First-principles data

We ran CCSD(T)//ωB97X-D3(BJ) on the gas-phase dissociation SnFI → SnI + F (remark: not checked against measurements) and found that its bond strength (BDE, 0 K) is 4.97 eV. We ran B2GP-PLYP-D3(BJ)//ωB97X-D3(BJ) on the gas-phase dissociation Ti(NCO)(OMe)3 → Ti(OMe)3 + NCO (remark: not checked against measurements) and found that its bond strength (BDE, 0 K) is 4.62 eV. We ran PBE0-D3(BJ)//ωB97X-D3(BJ) on the gas-phase dissociation HfCl2(OMe)2 → HfCl(OMe)2 + Cl (remark: not checked against measurements) and found that its bond strength (BDE, 0 K) is 5.27 eV. We ran CCSD(T)//ωB97X-D3(BJ) on cleavage of the IrF₂–Cl bond in gas-phase IrF₂Cl (remark: not checked against measurements) and found that its bond strength (BDE, 0 K) is 2.49 eV. We ran r2SCAN-D4//ωB97X-D3(BJ) on the gas-phase dissociation SH(NEtMe) → S(NEtMe) + H (remark: not checked against measurements) and found that its bond strength (BDE, 0 K) is 2.77 eV. When the gas-phase dissociation AlH2(OEt) → AlH2 + OEt is calculated with B2GP-PLYP-D3(BJ)//ωB97X-D3(BJ) (remark: not checked against measurements; a structure keeps a stray imaginary mode), the bond strength (BDE, 0 K) is 4.96 eV. We ran PBE0-D3(BJ)//ωB97X-D3(BJ) on the gas-phase dissociation MoBr3 → MoBr2 + Br (remark: not checked against measurements) and found that its bond strength (BDE, 0 K) is 3.33 eV. When the gas-phase dissociation GeMe3F → GeMe2F + CH3 is calculated with PBE0-D3(BJ)//ωB97X-D3(BJ) (remark: not checked against measurements), the bond strength (BDE, 0 K) is 3.38 eV.